Calculated properties

dissociative ionization of gaseous TiCl4(CO) by electron impact to give TiCl4 + CO⁺ + 2 e⁻ by ωB97M-V//ωB97X-D3(BJ) (remark: not checked against measurements) → thermodynamic threshold energy at 0 K 14.20 eV
reaction TiF2(OH)2(g) + e⁻ → TiF2(OH)⁺(g) + OH⁻(g) + e⁻ by PBE0-D3(BJ)//ωB97X-D3(BJ) (remark: not checked against measurements) → thermodynamic threshold energy at 0 K 11.45 eV
the gas-phase dissociative electron attachment e⁻ + W(NtBu) → W⁻ + NtBu by PBE0-D3(BJ)//ωB97X-D3(BJ) (remark: not checked against measurements) → thermodynamic threshold energy at 0 K 4.21 eV
gas-phase dissociative ionization e⁻ + AlH2(nPr) → AlH2 + nPr⁺ (rearranged) + 2 e⁻ by CCSD(T)//ωB97X-D3(BJ) (remark: not checked against measurements) → thermodynamic threshold energy at 0 K 10.57 eV